First-principles data

Compound & Space group & Case & Theory & Remark & Result \\
\hline
one Ti adatom on monolayer WS2 stretched biaxially by 1.5% & - & - & transition-state theory on r2SCAN+rVV10 & this method missed its lab check on barriers & surface-diffusion hop rate per path, lowest-barrier direction, 25 °C 280000 s⁻¹; surface-diffusion hop rate per path, lowest-barrier direction, 100 °C 9.9e+06 s⁻¹; surface-diffusion hop rate per path, lowest-barrier direction, 250 °C 5.7e+08 s⁻¹; surface-diffusion hop rate per path, lowest-barrier direction, 400 °C 5.4e+09 s⁻¹ \\
bilayer of a-HfO2 on top of a-InGa3Zn2O8 & - & O atom (bonded to 1 Ga at 1.79 Å and 2 Zn at 1.93 to 1.94 Å; 2.5 Å from the defect's centre; 0.5 Å into the amorphous InGa3Zn2O8 from the interface) at an O vacancy with added 2 F (charge 0; 2.4 Å into the amorphous InGa3Zn2O8 from the interface) in a stack & HSE06 ΔSCF & atoms' shifts narrowly missed their lab check; one small model of the interface & ΔEB(O 1s) referenced to the average line position inside the a-InGa3Zn2O8 layer without the defect -0.60 eV \\
bixbyite In2O3 & - & defect pair of Hf at the In position and the O self-interstitial, charge 0, spin 1/2, on the In site with 6 O at a mean 2.19 Å, about C1 symmetry, nucleus: In with 6 O at 2.13 to 2.27 Å, 3.11 Å from the atom with the most spin & r2SCAN on HSE06 geometries & this charge is never the stable one; the isotropic part lacks core polarization & ¹¹⁵In isotropic hyperfine constant -50.2 MHz; ¹¹⁵In anisotropic HF coupling A_aniso (A∥ = A_iso + 2A_aniso) -1.38 MHz \\
porous carbon-doped oxide (SiCOH) with a methyl-to-silicon ratio of 2:3 (Si27C18O45H54 supercell) & - & reaction Si-CH3 + CH3OH → Si-OCH3 + CH4 of one molecule with one Si-CH3 bond, one bond selected for low ETS, r = 1.84 Å, θ(Si–C–X) = 110°/111°/111°, nearest neighbors of attacked Si: 3 O and 1 C, of leaving C: 3 H and 1 Si & rev-vdW-DF2 on r2SCAN+rVV10 geometries & the same calculation in r2SCAN+rVV10 missed its lab check on reaction energies; the glass is a bond-switching model & reaction energy (relative to the gas-phase molecule and pristine glass, by-product in the gas phase, negative if exothermic) -1.19 eV \\
gaseous Zr(SiH3)(NMe2)3 & - & name: tris(dimethylamido)(silyl)zirconium & binary-encounter-Bethe (BEB) theory on G0W0 levels//ωB97X-D3(BJ) & not checked against measurements & maximum total electron-impact ionization cross section 36.6 Å²; electron kinetic energy at the ionisation cross-section peak (E_peak) 69 eV \\
a shorted capacitor of tetragonal (P4mm) PbTiO3 (001) between Cr(001) electrodes & - & 16 cation planes thick, ending in TiO2 below and PbO above, bcc Cr strained to fit the film, abrupt single-domain model, polarized away from the top interface & LDA on r2SCAN+rVV10 geometries & the same calculation in HSE06 missed its lab check; sensitive to the k-mesh; carriers spilled into the film in r2SCAN+rVV10, so barriers and fields reflect a pinned band edge, not the interface & Schottky barrier for electrons ΦBn (P away from the contact) -0.11 eV; electron barrier height for polarization directed toward the interface -0.21 eV; p-type Schottky barrier with polarisation pointing away from the interface 1.73 eV; p-type Schottky barrier with polarisation pointing towards the interface 1.82 eV \\
Si(111), with one H on each top Si atom & - & etch step (*Si)Ge(OH)3 + H(g) → *Si• + GeH(OH)3(g) (H• breaking the last Ge-Si back bond, from the Ge side), 1.15 nm² cell & r2SCAN+rVV10 & its k-points omit Γ, so the gap may be too wide & position of the slab's highest filled level prior to reaction, with the vacuum level set to zero -5.17 eV; E_LUMO − E_vac of the slab before reaction -3.74 eV; E_HOMO of the reacted slab (E_vac = 0, any gas product removed) -5.06 eV; position of the slab's lowest empty electronic level after the step and loss of any gaseous product (vacuum level set to zero) -3.96 eV \\
amorphous indium-zinc oxide (1:5 In:Zn) & - & O atom (bonded to 1 In and 3 Zn; 2.94 Å from the defect) at interstitial H (charge -1; as H on metal; nearest metals Zn at 1.7 Å, In at 1.9 Å, Zn at 2.7 Å, Zn at 2.8 Å and Zn at 3.0 Å) & DFT-r2SCAN & not checked against measurements; a learned potential made the glass; usually not the lowest form at this charge; includes a lasting rearrangement of the glass; without the cell's charged background, about 0.2 eV higher per unit of positive charge; with the core hole its sign may differ & O 1s BE shift (initial state only) vs. mean O BE of the defect-free film 0.13 eV; O 1s binding energy shift without final-state effects, relative to the same atom in the absence of the defect 0.12 eV \\
NiAl & Pm-3m & In migration by the vacancy mechanism, starting from In on Ni's site and a vacancy of Ni, whose lowest pair has In moved to Al's site & DFT-r2SCAN & - & μ(In) at the transition state 0 Bohr magnetons; relaxation volume ΔV_rel at the transition state 16.6 Å³; d_min(In-Ni) at the TS 2.43 angstrom; d_min(In-Al) at the TS 2.68 angstrom \\
individual In adatom at the Cu(111) B-step with triangular microfacets & - & - & DFT-PBEsol & - & E(step foot) − E(terrace) -0.595 eV \\
the reaction HCOOH* → HCO* + OH* on Mo(321) precovered with 1.8 acac per nm² & - & 1.67 nm² cell, acac: acetylacetonate & RPBE//rev-vdW-DF2 & not checked against measurements; the layer has a lower arrangement that the search missed & surface reaction energy ΔE, each adsorbate in its own cell -1.53 eV \\
Ge(100)-(2×1):H,OH (one of each per dimer, OH at the same end of every dimer in a row) & - & those unreacted O-H bonds that were held in place (1 per cell) around the step O-H* + Hf(NEtMe)4 → O-Hf(NEtMe)3* + HNEtMe, cell area 1.3 nm² & finite-field PBEsol & not checked against measurements; the product may have lower forms; each bond is taken as a local mode & total stretching-mode intensity IIR after the reaction step (surface-normal field) 8 km/mol \\
β-Si3N4(0001) slab capped with 6.0 NH2/nm² and 6.0 NH/nm² & - & etch step (*N)2(*NH)SiF + HF(g) → (*N)2SiF2···*NH2 (HF adding across the Si-N back bond (to *NH); biaxially strained by +4%), 1.62 nm² surface cell & rev-vdW-DF2//r2SCAN+rVV10 & not checked against measurements & E_ads = E(surface + reactant) − E(surface) − E(reactant) -0.78 eV \\
Si0.5Ge0.5(100)-(2×1) with one H on each dimer atom, then O added at 3.3 per nm² & - & recoil ejection of SiO from the surface, Si at z_top − 3.54 Å (z_top = highest atom), SiO kicked as one unit along the outward normal with its shared ligands, bonded to the surface via 3 Si-Ge and 1 O-Si, A = 1.22 nm², T = 0 K, 14.81 eV recoil, single trajectory & r2SCAN molecular dynamics & - & vertical displacement of SiO at 6.86 fs 0.53 angstrom; vertical displacement of SiO at 14.94 fs 1.04 angstrom; vertical displacement of SiO at 23.72 fs 1.52 angstrom; vertical displacement of SiO at 34.13 fs 2.02 angstrom; vertical displacement of SiO at 46.13 fs 2.56 angstrom; vertical displacement of SiO at 56.53 fs 3.01 angstrom \\
polar orthorhombic (Pca21) Hf0.5Zr0.5O2 with Sr on 3.12% of the cation sites and compensating vacancies on 1.56% of the O sites & - & (001) film at +1% biaxial strain, one quasi-random Zr16Hf15SrO63 cell, uniform polarization reversal with the polar and spacer layers swapping roles & r2SCAN+rVV10 & - & average volume per cation in the transition-state structure 34.62 Å³; theoretical bandgap energy (at the transition state) 3.95 eV \\
amorphous-Al2O3/β-Ga2O3(-201) stack & - & O atom (bonded to 3 Ga at 1.86 to 1.96 Å; 3.0 Å from the defect's centre; 3.1 Å into the β-Ga2O3 from the interface) at an O vacancy (charge 0; 3.1 Å into the β-Ga2O3 from the interface) in a stack & PBEsol ΔSCF on HSE06 geometries & atoms' shifts narrowly missed their lab check; one small model of the interface; the glass has partly ordered & core-level O 1s binding-energy shift relative to the mean line inside the β-Ga2O3 without the defect -0.24 eV; initial-state part of the O 1s shift (relative to the mean line inside the β-Ga2O3 without the defect) -0.17 eV; final-state (screening) part of the O 1s shift (relative to the mean line inside the β-Ga2O3 without the defect) -0.07 eV \\